Ga(NMe2)3 adsorbed on α-cristobalite SiO2(101) with 4.9 single silanols per nm², coverage 0.61 per nm², reacted: GaC6H19N3 (with H from the surface, on O) by HSE06-D3//r²SCAN+rVV10 (remark: the same calculation in r2SCAN+rVV10 missed its lab check; counts from the monomer, though the vapour can be largely dimers; other products may be lower) => ΔE$_{ads}$, reactive, from the gas phase (exothermic < 0) -2.60 eV
[Fe(H$_2$O)$_6$]³⁺(aq) + CH$_4$N$_2$S(aq) ⇌ [Fe(CH$_4$N$_2$S)(H$_2$O)$_5$]³⁺(aq) + H$_2$O, ligand, in any protonation state: thiourea by r²SCAN-D4/SMD//B3LYP-D4 with 12 explicit outer waters (remark: the same calculation in ωB97M-V/SMD missed its lab check; the method's mean absolute error on like measurements is 1.9 log units; a structure keeps a stray imaginary mode) => log10 K$_{assoc}$ at T = 25 °C 1.0
bixbyite In$_2$O$_3$ (Ia-3, cubic), interstitial Al atom, N$_{defect}$ = 1e20 cm^-3, charge state +3, free-carrier scattering omitted by PBEsol (partly with r²SCAN force constants) + T-matrix and Boltzmann transport (remark: the same calculation in r2SCAN missed its lab check on dopants that give free carriers; the defect's scattering is probably a little low) => mode-averaged phonon-defect scattering rate at 0.5 THz with only the interatomic force constants (IFCs) perturbed 0.29 ns⁻¹, mode-averaged phonon-defect scattering rate at 1 THz with only the interatomic force constants (IFCs) perturbed 6.8 ns⁻¹, mode-averaged phonon-defect scattering rate at 1.5 THz with only the interatomic force constants (IFCs) perturbed 69 ns⁻¹, mode-averaged phonon-defect scattering rate at 2 THz with only the interatomic force constants (IFCs) perturbed 99 ns⁻¹, mode-averaged phonon-defect scattering rate at 3 THz with only the interatomic force constants (IFCs) perturbed 140 ns⁻¹, mode-averaged phonon-defect scattering rate at 4 THz with only the interatomic force constants (IFCs) perturbed 140 ns⁻¹
amorphous mixed oxide of indium, gallium and zinc in the atomic proportions 1:3:2, Ga atom (bonded to 4 O; 2.14 Å from the defect) at an O vacancy (charge 0; the missing O was bonded to 3 Ga; nearest metals Ga at 1.4 Å, Ga at 1.7 Å, Ga at 2.1 Å, Ga at 3.5 Å and Ga at 3.5 Å) by r2SCAN meta-GGA (remark: not checked against measurements; a learned potential made the glass; with the core hole its sign may differ) => initial-state Ga 1s core-level binding energy shift relative to the Ga average in the defect-free film 0.68 eV, initial-state chemical shift of the Ga 1s XPS binding energy from the same atom's defect-free value 0.27 eV
bare Co(0001) surface, reaction Ru(EtCp)2 → Ru(EtCp)* + EtCp* (Ru(EtCp)2 = bis(ethylcyclopentadienyl)ruthenium) at a full inhibitor layer of butanal (bound by butanal → C4H7O* + ½ H2; 6.1 per nm²), 1.47 nm² surface unit cell, gas-phase pressure of 10 Pa by transition-state theory on optB88-vdW//r²SCAN+rVV10 (remark: not checked against measurements; a structure isn't fully relaxed; a surface atom is drawn up, over an unknown barrier; from a constrained structure, not a true saddle; the final products' energy is unknown; the top may be a constrained point on the way into the layer; with estimated vibrations) => log₁₀ of the net reaction rate per surface site (s⁻¹) at 150 °C, side reactions ignored -49.2, log₁₀ of the net reaction rate per surface site (s⁻¹) at 250 °C, side reactions ignored -40.1, log₁₀ of the net reaction rate per surface site (s⁻¹) at 350 °C, side reactions ignored -33.8
2×1 reconstruction of the clean Si(001) surface, reaction Pb (adatom) + Si (top layer) → Pb (top layer) + Si (adatom) (an adatom's exchange into the top layer), cell cross-section 2.36 nm² parallel to the surface by rev-vdW-DF2//r²SCAN+rVV10 (remark: not checked against measurements) => reaction energy, E(products) − E(reactants) 0.33 eV
gas-phase dissociative electron attachment e⁻ + SiMe3(OCH2CF3) → SiMe2(OCH2CF3) + CH3⁻ by ωB97M-V//ωB97X-D3(BJ) (remark: not checked against measurements) => minimum energy thermochemically required for the reaction at 0 K 4.03 eV
acidic Si–O hydrolysis by H$_3$O⁺(aq) in borosilicate glass modeled as the Si(OH)$_3$–OB(OH)$_2$ cluster, plus 3 explicit H2O, etchant conc. 1 M, proceeding associatively by r²SCAN-D4/SMD//B3LYP-D4 (remark: this method missed its lab check; probably too high, as the hydronium must stay beside the bond) => Gibbs free energy of the reactant complex relative to the separated reactants at 25 °C 24.6 kJ mol⁻¹, ΔG‡(TS1) vs. separated reactants (Si–O formation + H transfer, 25 °C) 76.7 kJ mol⁻¹, ΔG(INT) vs. separated reactants (adduct, 25 °C) 66.2 kJ mol⁻¹, ΔG(separated reactants → TS2) for Si–O bond cleavage with transfer of hydrogen at 25 °C 74.3 kJ mol⁻¹, relative Gibbs energy of the post-reaction complex (25 °C, separated reactants as zero) 29.0 kJ mol⁻¹
wurtzite AlN (P63mc), Si on N's site, charge 0, spin 1/2, about C1 symmetry, nucleus: Al with 3 N at 1.86 to 1.89 Å and 1 Si at 2.27 Å, 2.27 Å from the atom with the most spin by HSE06 hybrid DFT (remark: the isotropic part lacks core polarization) => aluminum-27 A-tensor principal value closest to zero 87.8 MHz, intermediate-magnitude principal component of A(²⁷Al) 89.0 MHz, aluminum-27 A-tensor principal value with the largest magnitude 143 MHz
(3 1 0) APB with antiphase vector 1/2[1 -1 1] in RuAl (CsCl prototype) by r²SCAN + Landauer transport (remark: this method missed its lab check on pure metals' clean boundaries) => RA product 2.24 fΩ m², R̄ 74.5 %, area-normalized Landauer conductance 0.3322 ×10¹⁵ S/m²
WSe$_2$ monolayer supported on a polar α-In$_2$Se$_3$-like Ga$_2$Se$_3$ monolayer, 2×2 WSe$_2$ on the tetrahedral side of a √3×√3 polar layer strained to match, 30° twist, P toward WSe$_2$ by rev-vdW-DF2 (remark: not checked against measurements) => theoretical band gap 1.0 eV
formation of [Ta(C$_4$H$_2$O$_4$)(OH)$_3$(H$_2$O)] from [TaO(OH)$_3$(H$_2$O)$_2$] and C$_4$H$_4$O$_4$ in aqueous solution with release of 2 H$_2$O, ligand, in any protonation state: maleate by ωB97M-V/SMD//B3LYP-D4 with 12 explicit outer waters (remark: not checked against measurements, and ωB97M-V/SMD's mean absolute error on binding constants is 1.8 log units) => log10 equilibrium constant (25 °C) 3.2, standard Gibbs free energy of reaction at 25 °C -18.0 kJ mol⁻¹
Si(111) with every top Si atom bearing a single F, etch step (*Si)3Si• + C2F6(g) → (*Si)3SiF + CF3(CF2)(g) (the dangling bond taking F from C2F6), simulation cell with a 1.15 nm² cross-section parallel to the surface by HSE06-D3(BJ)//r²SCAN+rVV10 (remark: this method missed its lab check on barriers; semilocal DFT tends to lower or remove radicals' barriers) => forward activation barrier starting from the adsorbed reactant 1.26 eV, saddle-point energy relative to the separated reactants 1.06 eV, reverse activation energy from the adsorbed products 1.45 eV, largest cumulative energy rise from any state to a later one on the reaction and desorption pathway 1.26 eV
trigonal N1 Ta2 (P-3m1, trigonal), Ti randomly substituted for Ta, defect-to-lattice-site ratio 3.0:100, corresponding to 5% of the tantalum positions by DFT (PBEsol) => r.m.s. atomic displacement √⟨u²⟩ relative to the lattice sites 0.02 Å, largest principal strain against the perfect crystal at equal volume (in any cell, uncertain by up to 2 points) 0.4 %
atomic H adsorbed on bare amorphous HfO$_2$, adsorbate density 0.84 nm^-2 by r²SCAN+rVV10 (remark: one small patch, and a learned potential made the glass) => adsorption-induced deformation energy of the surface 1.72 eV, interaction energy between the deformed adsorbate and the deformed surface -3.61 eV, non-local van der Waals contribution to the adsorption energy -0.08 eV, change in zero-point vibrational energy on adsorption 0.30 eV, maximum adsorbate vibrational wavenumber (harmonic approximation) 3739 cm^-1
tetragonal rutile SnO$_2$, Mg substitutional on Sn, charge -1, spin 1/2, about Cs symmetry, nucleus: O with 2 Sn at 2.14 to 2.17 Å and 1 Mg at 2.20 Å, with the most spin by HSE06 hybrid DFT => smallest-magnitude principal value of the ¹⁷O hyperfine tensor 79.6 MHz, intermediate-magnitude principal value of the ¹⁷O hyperfine tensor 82.7 MHz, ¹⁷O A-tensor eigenvalue of largest magnitude -314 MHz, core-polarization contribution to the ¹⁷O isotropic hyperfine coupling constant 113 MHz